glassy InGaZnO4, O atom (bonded to 2 In, 1 Ga and 1 Zn; to 1 In, 1 Ga and 2 Zn without the defect; 2.35 Å from the defect) at an O vacancy (charge +2; the missing O was bonded to 1 In and 3 Zn; nearest metals Zn at 2.0 Å, In at 2.2 Å, Zn at 2.4 Å, Zn at 2.7 Å and Zn at 3.3 Å) | r²SCAN (remark: not checked against measurements; a learned potential made the glass; includes a lasting rearrangement of the glass; without the cell's charged background, about 0.2 eV higher per unit of positive charge; with the core hole its sign may differ) | O 1s binding energy shift without final-state effects, relative to the O average in the defect-free film: 0.24 eV | change in the atom's initial-state O 1s binding energy on introducing the defect: 0.07 eV
amorphous ternary oxide containing indium and zinc in a mole ratio of 1 to 1, O atom (bonded to 2 In and 2 Zn; 3.61 Å from the defect) at interstitial H (charge +1; as a hydroxyl; nearest metals Zn at 2.2 Å, Zn at 2.3 Å, In at 2.4 Å, Zn at 2.8 Å and In at 2.9 Å) | r²SCAN (remark: not checked against measurements; a learned potential made the glass; without the cell's charged background, about 0.2 eV higher per unit of positive charge; with the core hole its sign may differ) | O 1s binding energy shift without final-state effects, relative to the O average in the defect-free film: 0.32 eV | change in the atom's initial-state O 1s binding energy on introducing the defect: 0.25 eV
amorphous In-Ga-Zn-O (In:Ga:Zn = 1:1:2), O atom (bonded to 1 Ga and 3 Zn; 2.77 Å from the defect) at interstitial H (charge +1; as a hydroxyl; nearest metals Ga at 2.4 Å, Zn at 2.5 Å, Zn at 2.6 Å, Zn at 2.8 Å and Ga at 2.9 Å) | r²SCAN (remark: not checked against measurements; a learned potential made the glass; without the cell's charged background, about 0.2 eV higher per unit of positive charge; with the core hole its sign may differ) | O 1s binding energy shift without final-state effects, relative to the O average in the defect-free film: 0.44 eV | change in the atom's initial-state O 1s binding energy on introducing the defect: 0.02 eV
amorphous In-Ga-Zn oxide (In:Ga:Zn = 2:3:1), O atom (bonded to 1 In and 2 Ga; 3.88 Å from the defect) at interstitial H (charge -1; as H on metal; nearest metals In at 1.8 Å, In at 2.1 Å, Ga at 2.9 Å, In at 3.0 Å and Ga at 3.4 Å) | r²SCAN (remark: not checked against measurements; a learned potential made the glass; usually not the lowest form at this charge; without the cell's charged background, about 0.2 eV higher per unit of positive charge; with the core hole its sign may differ) | O 1s binding energy shift without final-state effects, relative to the O average in the defect-free film: -0.46 eV | change in the atom's initial-state O 1s binding energy on introducing the defect: -0.19 eV
amorphous In-Ga-Zn-O (In:Ga:Zn = 1:2:1), O atom (bonded to 2 In, 1 Ga and 1 Zn; 3.42 Å from the defect) at an O vacancy holding one H (charge +1; as H on metal; the missing O was bonded to 2 In and 1 Ga; nearest metals In at 2.0 Å, In at 2.1 Å, Ga at 3.0 Å, In at 3.3 Å and Zn at 3.3 Å) | r²SCAN (remark: not checked against measurements; a learned potential made the glass; without the cell's charged background, about 0.2 eV higher per unit of positive charge; with the core hole its sign may differ) | O 1s binding energy shift without final-state effects, relative to the O average in the defect-free film: -0.13 eV | change in the atom's initial-state O 1s binding energy on introducing the defect: -0.28 eV
amorphous In-Ga-Zn-O (In:Ga:Zn = 2:1:1), O atom (bonded to 3 In; 3.43 Å from the defect) at an O vacancy holding one H (charge +1; as H on metal; the missing O was bonded to 2 In, 1 Ga and 1 Zn; nearest metals In at 2.1 Å, Zn at 2.2 Å, In at 2.2 Å, Ga at 2.5 Å and Zn at 3.0 Å) | r²SCAN (remark: not checked against measurements; a learned potential made the glass; without the cell's charged background, about 0.2 eV higher per unit of positive charge; with the core hole its sign may differ) | O 1s binding energy shift without final-state effects, relative to the O average in the defect-free film: -0.43 eV | change in the atom's initial-state O 1s binding energy on introducing the defect: 0.01 eV
amorphous ternary oxide containing indium and gallium in a mole ratio of 3 to 1, O atom (bonded to 2 In and 1 Ga; 3.08 Å from the defect) at an O vacancy holding one H (charge +1; as H on metal; the missing O was bonded to 4 In; nearest metals In at 2.0 Å, In at 2.4 Å, In at 2.5 Å, In at 2.6 Å and In at 3.2 Å) | r²SCAN (remark: not checked against measurements; a learned potential made the glass; without the cell's charged background, about 0.2 eV higher per unit of positive charge; with the core hole its sign may differ) | O 1s binding energy shift without final-state effects, relative to the O average in the defect-free film: -0.39 eV | change in the atom's initial-state O 1s binding energy on introducing the defect: 0.07 eV
glassy In2O3, O atom (neighbours In at 2.11 Å (which has 5 O), In at 2.13 Å (6 O), In at 2.16 Å (6 O), In at 2.44 Å (5 O)), quenched, defect-free, sample ID 4 | r²SCAN (remark: not checked against measurements; a learned potential made the glass) | O 1s binding energy shift without final-state effects, relative to the O average in the defect-free film: 0.10 eV